## the reaction N2H4* → NH2NH* + H* on Ru(0001) precovered with 1.3 (Cp) per nm², 1.59 nm² cell
optB88-vdW//rev-vdW-DF2 results
remark: the same calculation in rev-vdW-DF2 missed its lab check on clean surfaces' barriers; the clean surface's cell may differ in width
change in transition-state energy from the clean surface, with both energies relative to the gas: 0.32 eV